At the DD-PBE0 on HSE06 geometries level, the complex formed by a nitrogen vacancy and a hydrogen interstitial defect in c-boron nitride (charge +1, spin 1/2, about C3v symmetry) shows a spin population summed over all B atoms of 0.71 electrons, a spin population summed over all H atoms of 0.17 electrons and a spin population summed over all N atoms of 0.13 electrons.